Q: What does vdW-DF give for the (101) surface of AgZn4 in I4/mmm (8.2 Å film)?
A: The DOS within ~0.2 eV of EF is 0.369 states/eV per atom.

Task: estimate the PBEsol result for VCoNi2 in P4/mmm (remark: doubtful: the average over energy may be far from the value at the Fermi level itself, and can even change the other way).
Answer: DOS within ~0.4 eV of EF 1.063 states/eV per atom

Q: What does PBEsol+DMFT give for a (001) film of Pt2NiCu3 (about 11 Å thick (on the ordered crystal's own axes), with Fe for the outermost Cu)?
A: The long-time d-shell moment in the paramagnet (maximum over sites) is 2.899 Bohr magnetons and the maximum short-time (τ = 0) d-shell moment is 3.010 Bohr magnetons.

Q: What does vdW-DF2 give for Pd4Cu5 (110) in I4/mmm (d_slab = 22.6 Å)?
A: The DOS within ~0.2 eV of EF is 0.467 states/eV per atom.

Task: estimate the MACE-MPA-0 (machine-learned potential) result for Hf6Zr2N in Fm-3m.
Answer: formation enthalpy -0.4 eV/atom

Q: What does vdW-DF give for Ru substituting for V in ScVO4 in C2/c (1 in 4) (remark: doubtful: it includes the strain energy of another functional's geometry)?
A: The substitution energy is 6.4 eV.

Q: What does SevenNet-l3i5 (machine-learned potential) give for Sr4PbSe5 in I4/m?
A: The C44 is 14.68 GPa, the isotropic Poisson ratio (VRH) is 0.281, the longitudinal acoustic velocity (polycrystalline average) is 3.671 km/s, the vt (polycrystal) is 2.025 km/s and the Debye temperature from elastic constants is 213.6 K.

Task: estimate the r2SCAN result for Cu3Sn in I4/mmm.
Answer: lattice constant a 3.856 Å and lattice parameter c 7.526 Å